compound, space group, system, method, result
elpasolite K2LiScF6, Fm-3m, under 6 GPa, MACE-MPA-0 (machine-learned potential), bulk modulus 67 GPa
InGa5P3As3, Pm, +3% uniaxial deformation along [001], PBEsol, volume per atom 22.5 Å³/atom
YI3 (yttrium(III) iodide), -, "sheet, at the lattice parameters of SbI3", PBE, nearest-neighbor distance averaged over all atoms 3.041 Å; thickness d from the bottommost to the topmost atom 3.543 Å; average Y-site bond length (6 nearest neighbors) 3.041 Å
In2PI, P-6m2, -, LDA, calculated band gap 0.72 eV